{"compound": "A-type Sc₂O₃", "method": "MACE-MPA-0 (machine-learned potential)", "lowest q = 0 optical phonon frequency ν_opt (minus sign if imaginary) [cm⁻¹]": 178.1}
{"compound": "PtS₂", "space_group": "No. 164", "method": "MACE-MPA-0+D3(BJ) (machine-learned potential)", "remark": "doubtful: it relaxed to a cell whose proportions differ from the given one's by over 8%", "lowest q = 0 optical phonon frequency ν_opt (minus sign if imaginary) [cm⁻¹]": 276.8}
{"compound": "ordered Zr₀.₅Ti₀.₅O₂", "space_group": "No. 65", "method": "rigid-ion Morse (force field)", "lowest q = 0 optical phonon frequency ν_opt (minus sign if imaginary) [cm⁻¹]": 179.3}
{"compound": "Zr₂GeSiS₂", "space_group": "No. 115", "method": "PET-OMat-S (machine-learned potential)", "lowest q = 0 optical phonon frequency ν_opt (minus sign if imaginary) [cm⁻¹]": 126.5}
{"compound": "ordered PbS₀.₅Se₀.₅", "system": "2D form", "method": "r2SCAN", "lowest q = 0 optical phonon frequency ν_opt (minus sign if imaginary) [cm⁻¹]": 32.80}
{"compound": "NbMnCoAl", "space_group": "No. 216", "system": "(001) biaxial strain, ε = -1.5%", "method": "PW91", "lowest q = 0 optical phonon frequency ν_opt (minus sign if imaginary) [cm⁻¹]": 214.4}
{"compound": "hexagonal diamond Sn", "space_group": "P63/mmc", "method": "PBE+D3(BJ)", "lowest q = 0 optical phonon frequency ν_opt (minus sign if imaginary) [cm⁻¹]": 24.75}
{"compound": "BaAl₂ZrO₆", "space_group": "No. 155", "method": "MACE-MPA-0+D3(BJ) (machine-learned potential)", "lowest q = 0 optical phonon frequency ν_opt (minus sign if imaginary) [cm⁻¹]": -252.6}
{"compound": "Na₅CoSO₂", "space_group": "No. 123", "system": "(001) biaxial strain, ε = -0.5%", "method": "PBE", "lowest q = 0 optical phonon frequency ν_opt (minus sign if imaginary) [cm⁻¹]": 79.66}
{"compound": "Rb₃As₅O₉", "space_group": "No. 157", "method": "r2SCAN", "lowest q = 0 optical phonon frequency ν_opt (minus sign if imaginary) [cm⁻¹]": -39.84}
{"compound": "FeCo4Ni3", "space_group": "P3m1", "method": "PET-OMat-S (machine-learned potential)", "lowest q = 0 optical phonon frequency ν_opt (minus sign if imaginary) [cm⁻¹]": 54.15}
{"compound": "NbVN2", "space_group": "Pmm2", "method": "MACE-MPA-0 (machine-learned potential)", "lowest q = 0 optical phonon frequency ν_opt (minus sign if imaginary) [cm⁻¹]": 110.6}
{"compound": "Cd3Zn3SSe5", "space_group": "P3m1", "method": "Stillinger-Weber (force field)", "lowest q = 0 optical phonon frequency ν_opt (minus sign if imaginary) [cm⁻¹]": 34.75}
{"compound": "InBPSb", "space_group": "No. 160", "method": "PBE", "lowest q = 0 optical phonon frequency ν_opt (minus sign if imaginary) [cm⁻¹]": 64.89}
{"compound": "ordered Sn₀.₅Ge₀.₅O₂", "space_group": "No. 119", "system": "+2.4% strain along [001], no Poisson relaxation", "method": "PBE", "lowest q = 0 optical phonon frequency ν_opt (minus sign if imaginary) [cm⁻¹]": 125.8}
{"compound": "wurtzite AlN", "space_group": "No. 186", "method": "PBEsol", "lowest q = 0 optical phonon frequency ν_opt (minus sign if imaginary) [cm⁻¹]": 235.0, "average high-frequency dielectric constant": 4.573, "directionally averaged long-wavelength refractive index": 2.138, "extraordinary minus ordinary refractive index": 0.054, "experiment": "electronic permittivity = 4.6, refractive index = 2.15 (wurtzite, 300 K, infrared)"}
{"compound": "ordered Mo₀.₅W₀.₅Te₂", "system": "2D form", "method": "LDA", "lowest q = 0 optical phonon frequency ν_opt (minus sign if imaginary) [cm⁻¹]": 74.87}
{"compound": "TiSiO₄", "space_group": "No. 65", "method": "LDA", "lowest q = 0 optical phonon frequency ν_opt (minus sign if imaginary) [cm⁻¹]": 115.9}
{"compound": "Mg2ZnO3", "space_group": "Pmmm", "method": "PBEsol", "lowest q = 0 optical phonon frequency ν_opt (minus sign if imaginary) [cm⁻¹]": 122.5, "average high-frequency dielectric constant": 3.836, "directionally averaged long-wavelength refractive index": 1.959}
{"compound": "HfGeO4", "space_group": "C2/m", "method": "PBEsol", "lowest q = 0 optical phonon frequency ν_opt (minus sign if imaginary) [cm⁻¹]": 79.65, "average high-frequency dielectric constant": 3.996, "directionally averaged long-wavelength refractive index": 1.999}
{"compound": "C", "system": "2D form, in-plane uniaxial ε = +2%, ⊥ shortest lattice translation", "method": "PBE", "lowest q = 0 optical phonon frequency ν_opt (minus sign if imaginary) [cm⁻¹]": 866.0}
{"compound": "Rb₄HCl₃", "space_group": "No. 123", "method": "PBE", "lowest q = 0 optical phonon frequency ν_opt (minus sign if imaginary) [cm⁻¹]": 24.92}
{"compound": "Ga₂S₃", "system": "2D form", "method": "LDA", "lowest q = 0 optical phonon frequency ν_opt (minus sign if imaginary) [cm⁻¹]": -174.0}
{"compound": "Mg₅CuO₆", "space_group": "No. 8", "method": "SevenNet-0 (machine-learned potential)", "lowest q = 0 optical phonon frequency ν_opt (minus sign if imaginary) [cm⁻¹]": 103.5}
{"compound": "WSeTe", "system": "2D form, strained +4.5% along both in-plane axes", "method": "MACE-MPA-0 (machine-learned potential)", "lowest q = 0 optical phonon frequency ν_opt (minus sign if imaginary) [cm⁻¹]": 123.0}
{"compound": "Fe₂CoPd", "space_group": "No. 123", "method": "PBEsol", "lowest q = 0 optical phonon frequency ν_opt (minus sign if imaginary) [cm⁻¹]": 121.5}
{"compound": "GeBiSbTe4", "system": "sheet, +2% biaxial strain in its plane", "method": "PBE", "lowest q = 0 optical phonon frequency ν_opt (minus sign if imaginary) [cm⁻¹]": 25.52}
{"compound": "GaN", "space_group": "No. 194", "method": "rev-vdW-DF2", "remark": "doubtful", "lowest q = 0 optical phonon frequency ν_opt (minus sign if imaginary) [cm⁻¹]": 12.60}
{"compound": "ordered GaSe₀.₇₅S₀.₂₅", "space_group": "No. 156", "system": "(0001) biaxial strain, ε = -3.6%", "method": "LDA", "lowest q = 0 optical phonon frequency ν_opt (minus sign if imaginary) [cm⁻¹]": 19.22}
{"compound": "ordered GaP₀.₅As₀.₅", "space_group": "No. 115", "system": "constrained to the In₂PAs lattice", "method": "PBEsol", "lowest q = 0 optical phonon frequency ν_opt (minus sign if imaginary) [cm⁻¹]": 89.80}
{"compound": "ordered ZrSe₀.₂₅Te₁.₇₅", "space_group": "No. 156", "method": "rVV10", "lowest q = 0 optical phonon frequency ν_opt (minus sign if imaginary) [cm⁻¹]": 10.13}
{"compound": "FePtNi6", "space_group": "Pmm2", "method": "EAM (force field)", "lowest q = 0 optical phonon frequency ν_opt (minus sign if imaginary) [cm⁻¹]": 95.63}